Formula & Space group & Functional & Second-order elastic constant C$_{13}$ [GPa] & Second-order elastic constant C$_{33}$ [GPa] & Second-order elastic constant C$_{44}$ [GPa] & Hill-averaged Poisson ratio & v$_L$ (polycrystal) [km/s] & Transverse sound velocity v$_t$ of the polycrystalline aggregate [km/s] \\
\hline
Au2BrF & I41md & PBE+D3(BJ) & 23.98 & 59.21 & 4.14 & 0.397 & 1.839 & 0.761 \\